First-principles data

1. layered LiCoO2 (R-3m), -1.5% biaxial strain in the (11-20) plane: PBEsol (remark: doubtful) harmonic mean of the directional hole effective masses 4.029 m₀
2. Ag3AsSe3 (R3c), (0001)-plane biaxial strain: -1%: PBE harmonic mean of the directional hole effective masses 0.560 m₀, strain energy per atom 0.299 meV atom⁻¹, direction-averaged in-plane stress σ_ip (positive for tension) -0.190 GPa
3. ordered W0.5Mo0.5S2, 2D form, biaxial strain ε_∥ = +1.5%: PBEsol harmonic mean of the directional hole effective masses 2.569 m₀, strain energy per atom 6.541 meV atom⁻¹, average in-plane stress σ_2D (+ tensile, − compressive) 2.537 N/m
4. Y2CdSe4 (P3m1), pressurized to 0.5 GPa: PBE harmonic mean of the directional hole effective masses 1.707 m₀
5. ordered SnS0.75Se1.25 (Cm), (100)-plane biaxial strain: +2%: LDA (remark: doubtful: the gap is so narrow that the bands may be inverted) harmonic mean of the directional hole effective masses 0.562 m₀
6. ordered In0.5Ga0.5N (P3m1): SCAN harmonic mean of the directional hole effective masses 0.226 m₀
7. TiSi3O8 (R3m): PBE harmonic mean of the directional hole effective masses 1.453 m₀
8. beta-quartz silicon dioxide, (0001)-plane biaxial strain: -1.2%: r2SCAN (remark: doubtful) harmonic mean of the directional hole effective masses 2.276 m₀
9. Pb2ZrTiO6 (Pmm2): LDA+U (remark: doubtful) harmonic mean of the directional hole effective masses 0.493 m₀
10. ordered Cs0.5K0.5I (P-3m1): r2SCAN harmonic mean of the directional hole effective masses 1.217 m₀
11. Cs2S (Pnma): mBJ (remark: doubtful) harmonic mean of the directional hole effective masses 2.190 m₀
12. Al5BN6 (R3), (0001)-plane biaxial strain: +1%: PBEsol harmonic mean of the directional hole effective masses 0.675 m₀, strain energy per atom 2.770 meV atom⁻¹, direction-averaged in-plane stress σ_ip (positive for tension) 4.684 GPa
13. thortveitite-type In2Ge2O7 (C2/m), +2% uniaxial strain along [010]: rev-vdW-DF2 harmonic mean of the directional hole effective masses 1.368 m₀
14. BiSeCl (bismuth selenochloride) (Pnma), [010]–[001] shear strain: +3.38%: PBE+D3(BJ) harmonic mean of the directional hole effective masses 1.067 m₀, strain energy per atom 2.007 meV atom⁻¹, τ_shear 0.683 GPa
15. SnSe2 (tin(IV) selenide), 2D form: PBEsol harmonic mean of the directional hole effective masses 0.341 m₀
16. Ti2Si3C5 (P3m1), same cell size and shape as Hf2Si3C5: PBEsol harmonic mean of the directional hole effective masses 0.716 m₀
17. ordered GaSe0.75S0.25 (P3m1), +2% biaxial strain parallel to (0001), zero out-of-plane strain: optB86b-vdW harmonic mean of the directional hole effective masses 0.203 m₀
18. Sr2MgB2O6 (C2/m), (010)-plane biaxial strain: +0.75%: PBE (remark: doubtful) harmonic mean of the directional hole effective masses 2.304 m₀
19. ordered Ga0.125Al0.875N (Pmm2): PBEsol (remark: doubtful) harmonic mean of the directional hole effective masses 1.139 m₀
20. Pb6S3SeTe2 (C2/m): r2SCAN (remark: doubtful) harmonic mean of the directional hole effective masses 0.149 m₀
21. Al2PCl (P-6m2): rev-vdW-DF2 harmonic mean of the directional hole effective masses 0.781 m₀
22. WMoS3Se (R3m), -3% biaxial strain in the (0001) plane: GFN1-xTB (tight binding) harmonic mean of the directional hole effective masses 1.334 m₀
23. ZnInGaTe4 (C2): r2SCAN harmonic mean of the directional hole effective masses 0.255 m₀
24. SnSSe, sheet, +1.5% uniaxial strain in its plane, at right angles to a shortest lattice vector: rev-vdW-DF2 harmonic mean of the directional hole effective masses 0.381 m₀, strain energy per atom 1.709 meV atom⁻¹, uniaxial stress (tension positive) 0.869 N/m
25. LuScSi2S7 (C2), pressurized to 8 GPa: PBEsol harmonic mean of the directional hole effective masses 0.483 m₀
26. ScSbSeTe2, 2D form, biaxial strain ε_∥ = +2%: GLLB-SC harmonic mean of the directional hole effective masses 0.271 m₀
27. Cu2ZnTiS4 (Pmn2_1): r2SCAN harmonic mean of the directional hole effective masses 0.938 m₀, energy difference ΔE with respect to the I-42m phase 3.34 meV atom⁻¹
28. Ba2SrTi3O9 (Amm2): PBEsol (remark: doubtful) harmonic mean of the directional hole effective masses 1.173 m₀
29. AgGaSeS (I2_12_12_1), (001)-plane biaxial strain: -1%: PBEsol harmonic mean of the directional hole effective masses 0.222 m₀, strain energy per atom 0.941 meV atom⁻¹, direction-averaged in-plane stress σ_ip (positive for tension) -0.617 GPa
30. WMoO6 (P21), +2.25% uniaxial strain along [100]: r2SCAN (remark: doubtful: the cells may differ in a second way, such as a distortion that only some of them made, so their differences needn't come from the stated change) harmonic mean of the directional hole effective masses 1.748 m₀, strain energy per atom 1.058 meV atom⁻¹
31. Rb3NbO8 (I-42m): LDA (remark: doubtful) harmonic mean of the directional hole effective masses 4.324 m₀
32. YNbO4 (yttrium niobate) (P-4m2), pressurized to 4 GPa: PBEsol harmonic mean of the directional hole effective masses 1.327 m₀